SrRu2P2 in I4/mmm
functional: r2SCAN
density of electronic states g(E) within roughly 0.4 eV on either side of the Fermi level: 0.323 states/eV per atom

W3MoC4 in Imm2, (100)-oriented surface, 7.2 Å thick film
functional: r2SCAN
remark: doubtful
density of electronic states g(E) within roughly 0.2 eV on either side of the Fermi level: 0.338 states/eV per atom